First-principles data

GGA-PBEsol gives AgAuSn$_{2}$ (P4/mmm, No. 123) a lowest optical phonon frequency at Γ (imaginary shown as negative) of 38.76 cm-1.